Computed values

1. Mo4W2Ta (space group I4mm), point defect Ta_W⁰ (8-fold site), 35-atom host supercell, chemical potentials taken from the elemental phases: AM05 (remark: doubtful: it includes the strain energy of another functional's geometry) formation energy -0.6 eV
2. W3Ta2(110) surface (space group P4/mmm), 9.0 Å slab: HSE work function 4.8 eV
3. Mo6Ti (space group Fmmm): GGA-PBEsol (remark: without LO-TO splitting) highest zone-center phonon 262 cm⁻¹
4. GaRu2Ni2Y4 (space group Cm): mBEEF (remark: doubtful: it includes the strain energy of another functional's geometry) energy of mixing from Y4Ni4Ga and Y4Ru4Ga in the C2/m structure -15.87 meV/atom
5. Ag4TeO5(100) surface (space group I4/m), 12.4 Å slab: LDA (remark: doubtful: it includes the strain energy of another functional's geometry) surface energy 1.1 J/m²
6. Co5NbSc4 (space group P4/mmm): GGA-PBEsol bulk modulus 132 GPa
7. AlZnIr2Mn2Ti2 (space group P-4m2), point defect V_Ti⁰ (site 2 of 2), 32-atom supercell: r²SCAN mean outward shift of the defect site's first shell of neighbours -0.369 Å, largest shift of a host atom 0.817 Å
8. In4PAs2Sb (space group I-42m): HISS electron effective mass 0.04 electron masses